InGaZnO4 in P2/m, interstitial H next to interstitial O, Ga and Zn ordered in rows, charge 0, spin 1/2, about C1 symmetry, nucleus: Ga with 4 O at 1.82 to 1.86 Å, 1.82 Å from the atom with the most spin
functional: PBEsol on HSE06 geometries
remark: this charge is never the stable one; the isotropic part lacks core polarization
isotropic hyperfine parameter a(⁶⁹Ga): -50.3 MHz
dipolar hyperfine coupling T(⁶⁹Ga) (A∥ = A_iso + 2T): 2.83 MHz

amorphous SiO2 with 4.1 Si-CH3 per nm², etch step (*O)2Si(CH3)2 + HF(g) + H2O(g) → (*O)SiF(CH3)2 + *OH + H2O(g) (HF breaking the Si-O back bond, with H2O as the proton's relay), at the Si that starts bonded to O at 1.64, O at 1.65, C at 1.84 and C at 1.85 Å, whose 1.65 Å bond breaks, 1.45 nm² cell
functional: HSE06-D3(BJ)//r2SCAN+rVV10
remark: not checked against measurements; one patch of a glass that a learned potential made; one site of one small amorphous model
reaction energy ΔE at the most favourable site found (isolated reactants to isolated products): -1.21 eV